Simulation summary

Compound, Method, Remark, Thermodynamic threshold energy at 0 K [eV]
gas-phase dissociative ionization e⁻ + MoMeF3 → MoMeF2⁺ + F + 2 e⁻, r2SCAN-D4//ωB97X-D3(BJ), not checked against measurements, 13.52
polar dissociation of an isolated BHBr2 molecule to BHBr⁺ and Br⁻ by electron impact, CCSD(T)//ωB97X-D3(BJ), not checked against measurements, 8.53